According to r²SCAN+rVV10, a (0001)-oriented surface of Ag3Ba6KTe14 (space group P63/mcm) has an E_surf of 0.54 J m-2.
According to Boltzmann equation in PET-MAD, on a structure that the potential relaxed and DFT didn't, Lu5Y5Pt8Cu2Sn2Sb8 (space group I-4) (temperature: 300) has an average phonon thermal conductivity at 300 K from Boltzmann transport with an ML potential of 2.43 W/(m·K), a BTE-calculated κ_latt in the direction of easiest heat flow at 300 K (ML interatomic potential) of 2.65 W/(m·K), a MLIP-BTE phonon thermal conductivity at 300 K, minimised over all directions of 2.32 W/(m·K), a lattice thermal conductivity anisotropy ratio κ_max/κ_min at 300 K (BTE, machine-learned potential) of 1.14, a Tr(κL)/3 of the isotope-pure crystal at 300 K from the phonon Boltzmann equation with an ML interatomic potential of 2.43 W/(m·K) and an average phonon linewidth-to-frequency ratio at 300 K from the Boltzmann transport equation with a machine-learned interatomic potential of 1.00 %.
According to r2SCAN, Ba2MoO4 (space group I4/mmm) has a V/N of 15.7 Å^3/atom.
At the r²SCAN, with independent particles level, Al2Ir3Mn (space group P-3m1) shows a film extinction coefficient at 193 nm of 1.82, a real part of the film's complex refractive index at 193 nm of 2.09 and a thickness for OD 3 at 193 nm of 58 nm.
According to r²SCAN, for the best-conducting or the mean polarisation, B1 NZr has an energy of the lowest-lying plasmon mode for the most conducting or the mean polarization of 3.24 eV.
According to Meep, on r²SCAN with the gap of HSE06, DyBiSbAsSe6 (space group P21/m) has an extinction ratio of the wire grid at 365 nm of 48.9 dB and a wire-grid transmission for the passed polarisation at 365 nm of 60 %.
According to r2SCAN, a (110)-oriented surface of Ga2Ge2Ir2OsZn (space group P-4n2) (remark: may be polar) has an E_surf of 1.85 J m-2.
According to Boltzmann equation in r²SCAN+rVV10, ZnGa2GeP4 (space group I-42m) (temperature: 300) has an average lattice thermal conductivity at 300 K (r2SCAN+rVV10) of 59.4 W/(m·K), a lowest principal lattice thermal conductivity at 300 K from the phonon Boltzmann equation with r2SCAN force constants of 59.31 W/(m·K), a max-to-min anisotropy ratio of the phonon thermal conductivity at 300 K from r²SCAN BTE calculations of 1.01, a r2SCAN Boltzmann-equation mean phonon linewidth relative to frequency at 300 K of 0.57 % and a Wigner coherence term as a fraction of the total lattice thermal conductivity at 300 K (r2SCAN, Boltzmann transport) of 0.31 %.
According to PBEsol, AlInRh4Sc2 (space group P4/mmm) has a V/N of 15.3 Å^3/atom.
At the PBEsol level, ScHfAu4 (space group C2/m) shows a V/N of 17.9 Å^3/atom.
At the r²SCAN+rVV10 level, a (10-2)-oriented surface of I2Tl (space group P21/c) shows a VBM depth below vacuum of 5.34 eV.
According to r²SCAN, for the best-conducting or the mean polarisation, Se2Ta (space group C2/m) (remark: above a zero of ε1 at 2.64 eV that is too damped to count) has an energy of the lowest-lying plasmon mode for the most conducting or the mean polarization of 21.54 eV.